Calculated properties

* cubic cadmium selenide in F-43m, #216, sheared along [11-2] on (111), cell otherwise free to relax: r2SCAN meta-GGA separation of the cadmium–selenium neighbours most extended by the load when sheared to 17.5% strain 2.668 angstrom, separation of the cadmium–selenium neighbours most extended by the load when sheared to 21% strain 2.672 angstrom, separation of the cadmium–selenium neighbours most extended by the load when sheared to 24.5% strain 2.676 angstrom, separation of the cadmium–selenium neighbours most extended by the load when sheared to 28% strain 2.681 angstrom, separation of the cadmium–selenium neighbours most extended by the load when sheared to 31.5% strain 2.687 angstrom, separation of the cadmium–selenium neighbours most extended by the load when sheared to 35% strain 2.694 angstrom
* alpha-gallium nitride, Ge(Ga)–Nᵢ center, charge +1, C1 but nearly Cs symmetry, atom: the defect's N, with 1 N, 1 Ge and 1 Ga as neighbours: r2SCAN meta-GGA highest single-atom vibrational wavenumber with all other atoms frozen 956 cm⁻¹, second-highest vibrational wavenumber from the single-atom partial Hessian (all other atoms frozen) 770 cm⁻¹, Einstein wavenumber along the softest principal axis (all other atoms fixed) 269 cm⁻¹
* bare m-ZrO₂(001) surface, etch step CH3Cl(g) → CH3 (on 1 O) + Cl (on 2 Zr) (CH3Cl breaking its C-Cl bond), 1.07 nm² supercell: ωB97M-V//r2SCAN+rVV10 (remark: not checked against measurements; the surface is metastable, as it has a lower form) forward activation barrier starting from the adsorbed reactant 1.98 eV, transition-state energy vs. reactants at infinite separation 1.10 eV, backward reaction barrier 3.18 eV
* amorphous InGaO_x (In/Ga = 1/1), Ga atom (bonded to 4 O; 2.39 Å from the defect) at an O vacancy with one H 3.7 Å away (charge -1; as H on metal; the missing O was bonded to 1 In and 2 Ga; the metals nearest to the vacant site are In at 1.5 Å, In at 2.0 Å, In at 2.4 Å, In at 3.3 Å and Ga at 3.3 Å): r2SCAN meta-GGA (remark: not checked against measurements; a learned potential made the glass; it may ionize in a larger cell; metals trap two of the electrons, and in HSE06 such forms are almost never as stable as charge +1; without the cell's charged background, about 0.2 eV higher per unit of positive charge; with the core hole its sign may differ) initial-state Ga 1s core-level shift (CLS) from the mean Ga binding energy in the defect-free film 0.18 eV, Ga 1s binding energy shift in the initial-state approximation, relative to the same atom without the defect 0.05 eV
* o-hafnia in Pca2₁, #29, La(Hf)–Zr(Hf) center, q = 0, S = 1/2, approximately C1 symmetry: r2SCAN on HSE06 geometries (remark: a lower, rearranged state exists; the electron may be partly the host's own) total hafnium spin population -0.02 electrons, total lanthanum spin population 0.03 electrons, total oxygen spin population 0.99 electrons, total zirconium spin population 0.00 electrons
* cubic ruthenium aluminide in Pm-3m, #221, atomic site-swapping disorder, degree of long-range order 0.00 on a scale from 0 (random) to 1 (ordered), ferromagnetic initial guess: LDA on PBEsol geometries (remark: a cell changed shape, which a film might not allow; it may no longer have this structure; relaxed without spin) electronic density of states at the Fermi energy, N(E_F) 0.67 states/(eV atom), energy per atom relative to the perfect crystal 0.333 eV/atom
* α-cristobalite SiO₂(101) slab with 4.9 single Si–OH groups per square nanometer of surface, reaction O-WF4(OH)* + H2O → O-WF3(OH)2* + HF (co-reactant's ligand exchange; following O-H* + WF6 → O-WF5* + HF and then O-WF5* + H2O → O-WF4(OH)* + HF; the grafted W is bonded to one O of the surface), cell area 1.63 nm²: transition-state theory on HSE06-D3(BJ)//r2SCAN+rVV10 (remark: r2SCAN+rVV10 missed its lab check on barriers) log10 of the barrier-crossing rate in s⁻¹ per vacant site from the gas phase at 100 °C and 1 Torr -6.4, log10 of the barrier-crossing rate in s⁻¹ per vacant site from the gas phase at 200 °C and 1 Torr -4.8, log10 of the barrier-crossing rate in s⁻¹ per vacant site from the gas phase at 300 °C and 1 Torr -3.7, log10 of the barrier-crossing rate in s⁻¹ per vacant site from the gas phase at 400 °C and 1 Torr -2.9, log_10 k(100 °C) for barrier crossing by the adsorbed reactant (k in s⁻¹) -5.4, log_10 k(200 °C) for barrier crossing by the adsorbed reactant (k in s⁻¹) -1.6
* TaC in Fm-3m, free-standing 2.97 nm thick (111) film, 23 atomic layers, both faces Ta-terminated, 300 K, current along [1-21]: r2SCAN meta-GGA (remark: not checked against measurements) width-normalised ballistic conductance for a chemical potential shift of -0.2 eV 22.8 G₀/nm, width-normalised ballistic conductance for a chemical potential shift of -0.1 eV 21.8 G₀/nm, width-normalised ballistic conductance for a chemical potential shift of +0.1 eV 19.3 G₀/nm, width-normalised ballistic conductance for a chemical potential shift of +0.2 eV 22.3 G₀/nm
* methylated silica glass (SiCOH) with three Si atoms per methyl group (simulation cell Si₃₀C₁₀O₅₅H₃₀), reaction Si-CH3 + H2S → Si-SH + CH4 of one molecule with one Si-CH3 bond, at the bond with the lowest TS energy found: PBE0-D3(BJ) on r2SCAN+rVV10 geometries (remark: barely checked against measurements; the glass is a bond-switching model; probably about 0.2 eV too low, to judge by coupled cluster on molecules) transition-state energy above the molecule's lowest state beside the bond 2.50 eV
* uncovered TiN(100) surface, reaction MgCp2 → Mg(C5H5)* + C5H5* (dissociative adsorption), 1.16 nm² supercell: RPBE//r2SCAN+rVV10 (remark: not checked against measurements; a structure isn't fully relaxed) reaction energy relative to the separated reactants 1.11 eV
* HF₂⁻ attack on a ScF₂(H₂O)-OSc(OH)₂(H₂O) cluster representing Sc₂O₃ with Sc–O bond rupture in aqueous medium, 3 additional explicit waters, etchant concentration 1 mol/L, via initial coordination of the entering group to the metal: r2SCAN-D4/SMD//B3LYP-D4 (remark: this method missed its lab check; includes the metal's uptake of water; the metal may hold too few waters; forms with a further bridge, which can be much lower, were left out) ΔG of INT3 vs. separated reactants (bond intact, new ligand other than H2O on the metal, 25 °C) -118.6 kJ mol⁻¹, ΔG‡ of TS4 (Sc–O bond scission) measured from the separated reactants at 25 °C -108.3 kJ mol⁻¹, relative Gibbs energy of the post-reaction complex (25 °C, separated reactants as zero) -131.0 kJ mol⁻¹
* AlH(N(CH3)2)2 adsorbed on Al/Cu-terminated θ-CuAl2(101): rev-vdW-DF2 ΔZPE of adsorption 0.06 eV, q_Bader(ads) -0.35 e, adsorption-induced work function shift Δφ for a surface area of 1.41 nm² per adsorbate -0.67 eV, highest harmonic wavenumber of the adsorbate 3027 cm⁻¹
* bixbyite In2O3 in Ia-3, Mg on In's site next to Mo on In's site, charge +1, spin 1/2, on the In site with 6 O at a mean 2.18 Å and the In site with 6 O at a mean 2.19 Å, about C1 symmetry, nucleus: O with 1 Mo at 1.97 Å and 3 In at 2.27 to 2.36 Å, 1.97 Å from the atom with the most spin: PBEsol on HSE06 geometries isotropic ¹⁷O HFCC -5.14 MHz, uniaxial hyperfine constant b of the oxygen-17 nucleus (A∥ = a + 2b) -6.30 MHz, ¹⁷O C_Q 1.95 MHz, net spin within the atom's Voronoi cell 0.045 electrons
* amorphous mixed oxide of indium, gallium and zinc in the atomic proportions 1:4:1, Ga atom (bonded to 5 O; 3.21 Å from the defect) at an O vacancy holding two H (charge +2; as one H on metal and a hydroxyl; the missing O was bonded to 1 In, 1 Ga and 1 Zn; nearest metals Ga at 2.1 Å, Zn at 2.2 Å, In at 2.7 Å, Ga at 2.8 Å and Zn at 3.1 Å): HSE06 on r2SCAN geometries (remark: such values missed their lab check; a learned potential made the glass) ⁷¹Ga quadrupole coupling C_Q (eQV_zz/h) 21.2 MHz
* the intermediate in the aqueous oxidation of the Ge-Si bond of GeH(SiH3)2-SiH3 (a cluster model of SiGe) by H2O2 with HF, 3 further explicit waters, etchant at 1 mol/L, its parts already together, multistep oxidation; at this point: with the bond whole: B3LYP-D4/C-PCM interatomic distance r(Ge-Si) for the bond to the departing group 2.400 angstrom
* hydroxylated α-Al2O3(0001), with 15.3 bridging OH per nm², O atom (in H2HfO2; bonded to H and Hf; one of 2 alike) of the adsorbed product of the step O-H* + O-Hf(OH)3* → (O)2Hf(OH)2* + H2O (earlier: HfCl4 binds at O-H and loses Cl as HCl, then H2O replaces the grafted group's Cl with OH, releasing HCl (three times)), coverage 0.73 per nm²: PBEsol ΔSCF on r2SCAN+rVV10 geometries (remark: its lab check passed, but had no case like this; the product may have lower forms) binding energy offset of the oxygen 1s photoemission peak from the substrate's own peak 1.31 eV
* A-type lanthana, point defect Be(La): G0W0 from r2SCAN + r2SCAN relaxation energies (remark: r2SCAN misplaces the host's 4f levels; the host's gap may be too narrow; the carriers probably lie mostly on the host's atoms; a doubtful quasiparticle; not converged with the cell's size; not checked against measurements) ε(+/2+) − E_v 0.39 eV
* outward B diffusion at W(100), 1.2 boron atoms per square nanometer, reaching the best surface site from the best buried site no deeper than 2.15 Å: r2SCAN+rVV10 + harmonic transition-state theory on rescaled rev-vdW-DF2 geometries and vibrations (remark: not checked against measurements; a host atom moved far off its site; the saddle leads to a state with a displaced host atom) common logarithm of the first-order rate constant (s⁻¹) at 200 °C 4.5, common logarithm of the first-order rate constant (s⁻¹) at 300 °C 6.1, common logarithm of the first-order rate constant (s⁻¹) at 400 °C 7.1
* Mn_3/ZnO(10-10) (wurtzite, bare surface), most stable 3D or vertical isomer: r2SCAN+rVV10 min. d(Mn–Mn), intracluster 2.57 angstrom, closest contact with a surface O atom 2.03 angstrom, overall charge state of the cluster from Bader charge analysis 1.62 e, m_s of the cluster (Hirshfeld, net) 4.1 Bohr magnetons, cluster adhesion energy referenced to the unrelaxed gas-phase cluster in its supported shape (positive means bound) 5.59 eV
* gaseous P(NEtMe)2, name: bis(ethylmethylamido)phosphorus: ωB97M-V//ωB97X-D3(BJ) (remark: not checked against measurements) adiabatic EA 0.59 eV
* the aqueous equilibrium [Sb(H2PO4)(OH)2(H2O)2] + H3PO4 ⇌ [Sb(H2PO4)2(OH)(H2O)] + 2 H2O, ligand, in any protonation state: phosphate: LC-ωPBE-D3(BJ)/SMD//B3LYP-D4 with no outer waters (remark: not checked against measurements, and ωB97M-V/SMD's mean absolute error on binding constants is 9.3 log units) base-10 logarithm of the equilibrium constant at 25 °C 5.8
* As vacancy near the heterointerface of In₀.₅Al₀.₅As grown pseudomorphically on In₀.₅Ga₀.₅As(001), 9.5 Å from interface 2 on the In₀.₅Ga₀.₅As side, at a site with 2 Ga and 2 In nearest neighbours: HSE06 hybrid DFT (remark: one site in one model; shallow levels aren't counted) charge state with the lowest formation energy at every Fermi level in the In₀.₅Ga₀.₅As gap 1 e
* wurtzite aluminum nitride, Ga(Al)–V(N) center, spin magnetic moments of 0 and 1 μB in charge states -1 and -2, respectively, metastable in charge state -1: DD-r2SCAN (remark: a lower electronic state was found; such barriers missed their lab check, and real ones can be far lower) classical electron capture barrier at charge -1 from the configuration coordinate diagram 0.00 eV, Marcus barrier for electron capture in charge state -1 0.00 eV
* amorphous InGaZnO₄ with a low mass density of 4.75 g cm⁻³, H atom (neighbours Ga at 1.63 Å (which has 3 O), In at 2.25 Å (5 O); nearest O at 2.64 and 2.67 Å) at an O vacancy with one H 4.1 Å away (charge +1; as H on metal; the missing O was bonded to 2 Ga and 1 Zn; the metals nearest to the vacant site are Zn at 2.0 Å, Ga at 2.5 Å, Ga at 3.3 Å, In at 3.6 Å and In at 3.7 Å): HSE06 on r2SCAN geometries (remark: such values missed their lab check, which had only other elements; a learned potential made the glass; includes a lasting rearrangement of the glass) ²H quadrupole coupling constant C_Q 0.054 MHz, electric-field-gradient (EFG) asymmetry η 0.36